Calculated properties

| Compound | Symmetry | Functional | Result |
|---|---|---|---|
| tetragonal AuPt4Ti5 | P4/mmm | DFT (r2SCAN) | largest sphere-integrated spin magnetisation 0.70 Bohr magnetons |
| rhombohedral Sn3PoS8 | R-3m | r2SCAN+rVV10 | electron density-of-states effective mass 0.73 m_e; NC (300 K) 1.6e+19 cm⁻³; CB1–CB2 separation 0.00 eV; mh* 0.96 m_e; hole DOS mass mdh 3.9 m_e; effective DOS Nv (T = 300 K) 2e+20 cm⁻³ |
| orthorhombic FeY | Cmcm | DFT (r2SCAN) | ρ × λ (worst axis) 34.8 ×10⁻¹⁶ Ω m² |
| In2UTe3 | C2/m | r2SCAN+rVV10 | mean Bader basin volume V_Bader of In 28.6 Å^3; mean Bader basin volume V_Bader of U 23.8 Å^3; mean Bader basin volume V_Bader of Te 40.9 Å^3 |
| Rh9Ir2Pt | P4/mmm | DFT (r2SCAN) | ρ × λ (worst axis) 5.46 ×10⁻¹⁶ Ω m² |
| orthorhombic CdTlCsF6 | Imma | DFT (r2SCAN) | nearest-neighbour bond length d(Tl–F) 2.14 angstrom; nearest-neighbour bond length d(Cd–F) 2.16 angstrom; nearest-neighbour bond length d(Cs–F) 2.99 angstrom |
| hexagonal NiSmP | P63/mmc | DFT (r2SCAN) | optical absorption per unit volume of a small spherical particle in water between 400 and 700 nm 20 μm²/μm³; optical absorption per unit volume of a small spherical particle in water between 700 and 1350 nm 6.9 μm²/μm³ |
| monoclinic CuBiF5 | C2/c | DFT (r2SCAN) | nearest-neighbour bond length d(Cu–F) 1.87 angstrom; nearest-neighbour bond length d(Bi–F) 2.22 angstrom |
| tetragonal Sn4Ni15Nb | P4/mmm | DFT (r2SCAN) | main component Vzz of the EFG tensor at Nb 2.81 ×10²¹ V/m²; EFG asymmetry parameter η at the Nb site 0.00; unsigned quadrupole coupling constant (QCC) of Nb 21.8 MHz; highest zero-field quadrupole resonance frequency of the Nb nuclei 3.63 MHz |
| tetragonal Pd4Sr2GeAs3 | P-4m2 | DFT (r2SCAN) | mean Bader basin volume V_Bader of Sr 18.1 Å^3; mean Bader basin volume V_Bader of Pd 20.2 Å^3; mean Bader basin volume V_Bader of Ge 18.6 Å^3; mean Bader basin volume V_Bader of As 21.1 Å^3 |
| rhombohedral PaFrAs2 | R-3m | r2SCAN+rVV10 | unsigned quadrupole coupling constant (QCC) of As 34.5 MHz; highest zero-field quadrupole resonance frequency of the As nuclei 17.2 MHz |
| monoclinic MgTlPS4 | P21/m | DFT (r2SCAN) | ⟨q_Bader⟩(Tl) 0.71 e; ⟨q_Bader⟩(Mg) 1.72 e; ⟨q_Bader⟩(P) 1.60 e; ⟨q_Bader⟩(S) -1.01 e |
| tetragonal Zr4O5N2 | I4cm | r2SCAN shifted to the HSE06 gap | static refractive index n(0) 2.35; electronic contribution to the dielectric constant 5.53; refractive index at 589 nm 2.43; long-wavelength Δn 0.004; 589 nm birefringence 0.001; Abbe number Vd 25 |
| orthorhombic Pt2P | Cmc21 | DFT (r2SCAN) | density of states at the Fermi level with spin-orbit coupling 0.25 per eV per atom; cohesive energy with SOC 4.88 eV/atom |
| triclinic CuTi3Sn2P6O24 | P1 | hybrid DFT (HSE06) | computed E_gap 3.6 eV |
| IrGeAs | P21/c | DFT (r2SCAN) | ⟨q_Bader⟩(Ir) -0.49 e; ⟨q_Bader⟩(Ge) 0.52 e; ⟨q_Bader⟩(As) -0.02 e |
| AgSbOS | Pbcm | DFT (r2SCAN) | mean Bader basin volume V_Bader of Ag 18.8 Å^3; mean Bader basin volume V_Bader of Sb 19.4 Å^3; mean Bader basin volume V_Bader of O 13.5 Å^3; mean Bader basin volume V_Bader of S 24.2 Å^3 |
| monoclinic Re2U2C3 | C2/m | DFT (r2SCAN) | intraband plasma frequency 1.43 eV; root-mean-square Fermi velocity 1.53 ×10⁵ m/s; bulk resistivity × electron mean free path 39.8 ×10⁻¹⁶ Ω m²; min. plasma freq. 1.10 eV; Drude plasma energy (maximum over directions) 1.69 eV; ρλ product along the best axis 29.0 ×10⁻¹⁶ Ω m² |
| hexagonal Cu2Th | P6/mmm | DFT (r2SCAN) | interband part of Im ε(ω) at a photon energy of 3 eV 9.9; interband part of Im ε(ω) at a photon energy of 5 eV 7.5 |
| tetragonal Al2Pd9Nb | P4/mmm | DFT (r2SCAN) | unscreened intraband plasma energy 3.04 eV; lowest of the three principal unscreened plasma energies 2.54 eV; solar energy absorption of an opaque layer 38 %; visible transmittance T_vis at a film thickness of 10 nm 13 %; energy width ΔE of the hyperbolic window 0.00 eV; mean ε2 over 800–2500 nm (interband only, no Drude term) 38 |
| tetragonal AuCoY2C | P4/mmm | DFT (r2SCAN) | bulk modulus K 115 GPa |
| ilmenite-type LiTaO3 | R-3 | DFT (r2SCAN) | unsigned quadrupole coupling constant (QCC) of Ta 1329 MHz; highest zero-field quadrupole resonance frequency of the Ta nuclei 285 MHz; main component Vzz of the EFG tensor at O 1.57 ×10²¹ V/m²; EFG asymmetry parameter η at the O site 0.47; unsigned quadrupole coupling constant (QCC) of O 0.969 MHz; highest zero-field quadrupole resonance frequency of the O nuclei 0.279 MHz |
| tetragonal beryllium hypophosphite | P41212 | r2SCAN+rVV10 | 1s orbital population per H atom (occupied states) 1.0; normalized first moment of the occupied H 1s projected density of states about the VBM -3.83 eV; 3p orbital population per P atom (occupied states) 1.9; normalized first moment of the occupied P 3p projected density of states about the VBM -4.89 eV; 2p orbital population per O atom (occupied states) 5.0; normalized first moment of the occupied O 2p projected density of states about the VBM -2.50 eV |
| cubic Sr6Si2ON | Fm-3m | r2SCAN+rVV10 | volume per atom 26 Å3/atom |